cubic La3OY [Pm-3m] by r2SCAN+rVV10 => stiffness coefficient c11 83.7 GPa, stiffness coefficient c12 40.4 GPa, stiffness coefficient c44 37.3 GPa
Sc6Mg2CO [Fm-3m] by DFT-r2SCAN => reflectance at 450 nm 44 %, reflectance at 550 nm 44 %, reflectance at 633 nm 46 %, reflectance at 650 nm 45 %
tetragonal Fr2I5Mn [I4mm] by r2SCAN+U+rVV10 => Mn spin moment magnitude (with SOC) 4.28 μ_B, net spin magnetic moment including spin–orbit interaction 4.05 μB per formula unit
hexagonal Cl3Eu3O6W [P63/m] by DFT-r2SCAN => 2p orbital population per O atom (occupied states) 4.8, centroid of the occupied O 2p PDOS (E_VBM = 0) -2.41 eV, 3p orbital population per Cl atom (occupied states) 5.4, centroid of the occupied Cl 3p PDOS (E_VBM = 0) -1.56 eV
rhombohedral AgAuPd2Sc4 [R-3m] by DFT-r2SCAN => unscreened free-carrier plasma energy ħω_p 5.58 eV, minimum unscreened plasma energy over polarizations 5.42 eV, lowest plasmon energy ħω_pl 11.66 eV, localised surface plasmon Q factor (−ε1/ε2) for 633 nm light 0.84, solar energy absorption of an opaque layer 39 %, visible light transmittance of a 10 nm film 63 %
monoclinic O6Ta2Zn [C2/m] by DFT-r2SCAN => B/G ratio 2.52, speed of longitudinal sound waves 5.02 km/s, speed of sound (transverse waves) 2.56 km/s, Debye velocity 2.86 km/s, θ_Debye 370 K, κph,min 1.1 W m-1 K-1
orthorhombic AlBS3 [Cmc21] by r2SCAN+rVV10 shifted to the HSE06 gap => refractive index n along [100] at λ = 589 nm 2.51, refractive index at 589 nm for light polarized along b 2.39, RI at 589 nm (along c) 2.53
rhombohedral RhS2Te [R-3m] by DFT-r2SCAN => formation energy -0.34 eV/atom